Computed values

CrHf₅ (P4/mmm, no. 123) | PET-OMat-S (machine-learned potential) | VRH shear modulus G: 34.07 GPa | E_VRH: 91.39 GPa | elastic stiffness c11: 153.5 GPa | elastic stiffness c12: 64.89 GPa | elastic stiffness c13: 76.65 GPa | elastic stiffness c33: 121.5 GPa
SnSi6C (Pm) | SOGGA | VRH shear modulus G: 49.50 GPa | E_VRH: 127.0 GPa | Poisson's ratio ν_H in the Hill approximation: 0.283 | polycrystalline longitudinal sound velocity: 6.914 km/s | S-wave velocity of the polycrystalline material: 3.802 km/s | Debye temperature from elastic constants: 480.2 K
Na3AlAsP (C2/m) | GGA-PBEsol | VRH shear modulus G: 14.25 GPa | E_VRH: 36.01 GPa | highest phonon frequency at q = 0 for the cell used in the calculation: 384.1 cm^-1 | mixing energy relative to Na₃AlAs₂ and Na₃AlP₂ in the Ibam structure: 1.377 meV per atom | Poisson's ratio ν_H in the Hill approximation: 0.263 | polycrystalline longitudinal sound velocity: 4.280 km/s
TiZrHf₂O₈ (Imm2, no. 44) | GGA-PBEsol | VRH shear modulus G: 101.8 GPa | E_VRH: 264.8 GPa | Poisson's ratio ν_H in the Hill approximation: 0.301 | polycrystalline longitudinal sound velocity: 7.029 km/s | S-wave velocity of the polycrystalline material: 3.751 km/s